First-principles data

crystal & system & theory & remark & result \\
\hline
near-interface Si dangling bond with one Ge and two Si back-bonds at SiO$_{2}$-covered Si$_{0.75}$Ge$_{0.25}$(110) strained to Si & 0.8 Å into the Si0.75Ge0.25 from interface 2, total charge 0, reaction: Si• + HF → Si-F + H & DFT (r2SCAN) & one path at one site in one model; the released atom ends up bonded, not free; not checked against measurements & forward reaction barrier 1.33 eV; reverse reaction barrier 1.31 eV; reaction energy (negative = exothermic) 0.02 eV \\
Al(CH$_{3}$CH(CH$_{2}$)CH$_{3}$)3Cl* → Al(CH$_{3}$CH(CH$_{2}$)CH$_{3}$)2Cl* + CH$_{3}$CH(CH$_{2}$)CH$_{3}$* step on Al-terminated ZrAl$_{3}$(110) in the D0₂₃ (tI16) structure & - & RPBE//rev-vdW-DF2 & this method puts whole depositions too far uphill & reaction energy with each species adsorbed separately -0.37 eV \\
H_i near the SiO$_{2}$/Al$_{0.25}$Ga$_{0.75}$N interface, both polar faces of Al$_{0.25}$Ga$_{0.75}$N & 3.6 Å into the amorphous SiO2 from interface 2, the N face, (000-1), of Al0.25Ga0.75N against SiO2, bonded to 1 O at charge +1, bonded to 1 Ga at charge -1 & DFT (r2SCAN) & one site in one model; includes a wider rearrangement of the stack; the same calculation in HSE06 missed its lab check & energy of the +1/-1 transition level relative to the valence-band edge of Al$_{0.25}$Ga$_{0.75}$N 2.70 eV \\
the reaction Ir(EtCp)(chd)* + O* → Ir(EtCp)* + cyclo[CH(O)CHCH2CH2CHCH]* on Ir(111) precovered with 7.4 O per nm² & 1.61 nm² cell, chd: 1,3-cyclohexadiene & harmonic transition-state theory on RPBE//rev-vdW-DF2 & includes a transfer of charge that depends on the cell, and is probably overstated; an adsorbed state may be short-lived; DFT didn't follow the whole path; may be too fast, as any rise to the separated fragments isn't counted & base-10 logarithm of the per-site forward rate constant in s⁻¹ at 200 °C and unit coverages -11.5; base-10 logarithm of the per-site forward rate constant in s⁻¹ at 300 °C and unit coverages -7.4; base-10 logarithm of the per-site forward rate constant in s⁻¹ at 400 °C and unit coverages -4.5 \\